Simulation summary

## HfZrO4 (space group Pc), interstitial N, polar orthorhombic phase, Hf and Zr in alternate (001) planes, charge +2, spin 1/2, about C1 symmetry, nucleus: Hf with 7 O at 2.07 to 2.30 Å, 3.09 Å from the atom with the most spin
HSE06 hybrid DFT results
remark: the isotropic part lacks core polarization
smallest-magnitude principal value of the ¹⁷⁷Hf hyperfine tensor: 21.0 MHz
principal component of A(¹⁷⁷Hf) with the second-largest magnitude: 21.1 MHz
principal component of A(¹⁷⁷Hf) with the largest absolute value: 30.7 MHz

## HF₂⁻ attack on an Al(OH)₂(H₂O)-NHAl(OH)₂(H₂O) cluster representing AlN with Al–N bond rupture in aqueous medium, microsolvated by 3 extra waters, 1 mol/L etchant, metal binds the entering ligand first
LC-ωPBE-D3(BJ)/SMD//B3LYP-D4 results
remark: this method missed its lab check; the change with temperature is unreliable; the metal has fewer neighbors than in many solids, so may react far more easily than its film; the metal may hold too few waters; ωB97M-V's barriers on metals are below measured ones; forms with a further bridge, which can be much lower, were left out
log10(k_Eyring/s⁻¹) per bond at 80 °C with 1 mol/L etchant: 6.1

## bare a-InGaZnO₄, N atom (in C6H18N3Ti; bonded to 2 C and Ti) of reacted Ti(NMe2)4 (split into C6H18N3Ti (on O and Zn) and C2H6N (on Ga)), adsorption density 0.86 nm⁻²
PBEsol ΔSCF on r2SCAN+rVV10 geometries results
remark: its lab check passed, but had no case like this; one small patch, and a learned potential made the glass; other products may be lower
N 1s binding energy (referenced to the vacuum level of the adsorbate-free surface, calibrated to one measured line): 404.64 eV

## BaCu₈P₄ (space group No. 87), relaxed using the r2SCAN functional
LAK + Boltzmann transport with a constant mean free path results
remark: the same calculation in r2SCAN missed its lab check; so anisotropic that a polycrystal's value can lie far from the mean
apparent carrier concentration from the magnitude of the mean Hall coefficient at 295 K: 1.63 ×10²² cm⁻³
Hall mobility per nm of mean free path at 295 K: 1.81 cm²/(V s)

## gas-phase reaction Zn(OEt)2 → Zn(OEt) + OEt
ωB97M-V//PBE0-D3(BJ) results
remark: not checked against measurements
DH_298 (bond dissociation enthalpy): 343.8 kJ/mol
ΔG_r at 298 K and 1 bar: 287 kJ/mol
ΔG_r at 500 K and 1 bar: 246 kJ/mol
ΔG_r at 700 K and 1 bar: 205 kJ/mol

## cubic AlSb, Mn-on-Al substitution (Mn_Al)
DD-RSH-CAM results
remark: spin-orbit coupling matters here, and is left out; may be too deep; less sure for a partly filled d or f shell; this method missed its lab check
acceptor ionization energy (0/-1): 0.28 eV
(0/-1) CTL below the CBM: 1.51 eV

## gas-phase dissociative ionization e⁻ + GaMe(NCO) → Ga(NCO) + CH3⁺ + 2 e⁻
ωB97M-V//ωB97X-D3(BJ) results
remark: not checked against measurements
thermodynamic threshold (T = 0 K): 10.61 eV

## 4H-SiC (space group No. 186), interstitial C paired with interstitial O (Cᵢ–Oᵢ), 4H polytype, charge +2, Cs symmetry, local vibrational mode: the 2nd highest of 6 found about its light atoms
RPBE at r2SCAN's lattice results
remark: further local modes may be missing
harmonic frequency ω: 1085 cm^-1

## InAl₇N₈ (space group No. 8), interstitial Si (Siᵢ), chemically ordered alloy
r2SCAN with HSE06 band edges results
remark: a lower state may be missing; the guest may have taken a host atom's site; not converged with the cell's size; an unsure finite-size correction; the host's gap may be too narrow
(+4/+2) CTL above the VBM: 2.68 eV
(+4/+2) CTL below the CBM: 1.85 eV

## GaSb-I, Zr-on-Ga substitution (Zr_Ga)
HSE06 hybrid DFT results
remark: this method missed its lab check
most positive stable charge state: 1 e
q_min (lowest stable charge state): -1 e

## Ir (space group Fm-3m), He trapped at a vacancy, He next to 12 Ir, including the vacancy's formation, He taken from He gas
r2SCAN meta-GGA results
remark: not checked against measurements
heat of solution without zero-point correction: 3.20 eV
ZPE-corrected solution energy: 3.30 eV

## wurtzite AlN, Ir-on-Al substitution (Ir_Al), in the q = +2 charge state
r2SCAN meta-GGA results
remark: such values missed their lab check, which had only other elements
Al 2p core-electron binding energy shift ΔCEBE referenced to defect-free bulk (initial-state model, mean of 3 atoms at a distance of 3.0 Å from the defect centre): 1.09 eV
Al 2p core-electron binding energy shift ΔCEBE referenced to defect-free bulk (initial-state model, mean of 6 atoms at a distance of 3.2 Å from the defect centre): 1.06 eV
defect-induced change in the 2p binding energy of one aluminum atom 3.3 Å from the center of the defect (initial-state model, relative to the perfect crystal): 0.99 eV

## the reaction Ta(N(CH3)2)(NH)* → Ta(N(CH3)2)N* + H* on N-terminated ε-TaN(10-11)
r2SCAN+rVV10//rev-vdW-DF2 results
remark: this method puts whole depositions too far uphill
reaction energy E_rxn, non-interacting separate adsorbates: -0.83 eV

## amorphous indium gallium oxide with an atomic In:Ga ratio of 2:1, In atom (bonded to 5 O at 2.07 to 2.43 Å), no defects, quench #1
HSE06 on r2SCAN geometries results
remark: such values missed their lab check, which had only other elements; a learned potential made the glass
QCC C_Q for In-115: -221 MHz

## beta-Si₃N₄, C-on-Si substitution (C_Si), neutral defects, 1 × 10²⁰ cm⁻³, directionally averaged
PBEsol (partly with r2SCAN force constants) + T-matrix and Boltzmann transport results
remark: the same calculation in r2SCAN missed its lab check; this method makes the pure crystal's conductivity far too high; a defect's relative effect may be much too large
decrease in the lattice contribution to the thermal conductivity at room temperature: 22 %

## amorphous phase of In-Ga-Zn-O with 4:2:3 cation stoichiometry, O atom (bonded to 1 In and 2 Ga; 3.58 Å from the defect) at an O vacancy holding two H (charge 0; as two H on metals; the missing O was bonded to 3 In; nearest metals In at 2.0 Å, In at 2.2 Å, In at 2.3 Å, Ga at 3.0 Å and Zn at 3.1 Å)
LAK on r2SCAN geometries results
remark: such values missed their lab check; a learned potential made the glass
C_Q(¹⁷O): 5.05 MHz

## amorphous SiO₂ surface carrying 4.1 × 10¹⁴ OH/cm², band of the O-H stretch of hydrogen-bonded OH bonded to Si (one mode per cell) at the reacting site before the step O-H* + O-MoCl4* → (O)2MoCl3* + HCl (earlier: MoCl5 binds at O-H and loses Cl as HCl), 1.5 nm² supercell
DFT (PBEsol) results
remark: one small patch, and a learned potential made the glass
d_avg of the bonds involved in the stretching mode: 0.982 Å

## surface step cyclo[CH₂CH₂CH₂CH₂CH]* → cyclo[CH₂CH₂CH₂CHCH]* + H* on the Ru/Si-terminated CsCl-type RuSi(110) surface
harmonic transition-state theory on optB88-vdW//rev-vdW-DF2 results
remark: the same calculation in rev-vdW-DF2 missed its lab check on barriers
log10 k_f(200 °C) in s⁻¹: 5.7
log10 k_f(300 °C) in s⁻¹: 7.0
log10 k_f(400 °C) in s⁻¹: 8.0
log10 of the reverse rate constant in s⁻¹ at 300 °C, per site at unit coverages: 5.9

## gas-phase reaction SbMe3 + H2O → SbMe2(OH) + CH4
transition-state theory on ωB97M(2)//PBE0-D3(BJ) results
remark: not checked against measurements; the barrier from the reactants' complex may be much higher
log10 of the pseudo-first-order rate coefficient (s⁻¹) at 200 °C under 100 Pa of the co-reactant: -17.6
log10 of the pseudo-first-order rate coefficient (s⁻¹) at 300 °C under 100 Pa of the co-reactant: -14.0
log10 of the pseudo-first-order rate coefficient (s⁻¹) at 400 °C under 100 Pa of the co-reactant: -11.4

## the reaction AlH(CH3)2I* → AlH(CH3)2* + I* on Al-terminated Al3Ti(110)
harmonic transition-state theory on RPBE//rev-vdW-DF2 results
remark: a bond is so stretched that an adsorbate may be little more than its pieces; the path may not begin at the reactant's pose
log10 k_f(200 °C) in s⁻¹: 10.6
log10 k_f(300 °C) in s⁻¹: 10.8
log10 k_f(400 °C) in s⁻¹: 10.9

## CH₃NH* → CH₂NH* + H* on the Si-terminated NiSi₂(111) surface
r2SCAN+rVV10//rev-vdW-DF2 results
remark: not checked against measurements
reaction energy E_rxn, non-interacting separate adsorbates: 0.65 eV

## fivefold site on the (011̄2) surface of GaF₃, reaction Ga* + F* + HI(g) → GaI* + HF(g) at a top Ga atom (originally bonded to 5 F), surface unit cell of 2.01 nm²
ωB97M-V//r2SCAN+rVV10 results
remark: not checked against measurements; a state may be metastable
ligand uptake energy (negative = exothermic): -0.36 eV

## Si(111), with one H on each top Si atom, etch step (*Si)SiHF2 → *SiH + SiF2(g) (SiF2 leaving), 1.15 nm² cell
r2SCAN+rVV10 results
ZPVE correction to the reaction barrier: -0.08 eV
ZPE correction to ΔE_r to the separated products: -0.09 eV

## amorphous phase of In-Ga-Zn-O with 4:1:1 cation stoichiometry, Ga atom (bonded to 4 O; 3.82 Å from the defect) at an O vacancy (charge +2; the missing O was bonded to 3 In and 1 Ga; nearest metals In at 2.2 Å, In at 2.3 Å, In at 2.4 Å, Ga at 2.4 Å and In at 3.1 Å)
LAK on r2SCAN geometries results
remark: such values missed their lab check; a learned potential made the glass; the sign means little, as η is near 1
⁷¹Ga C_Q: -21.9 MHz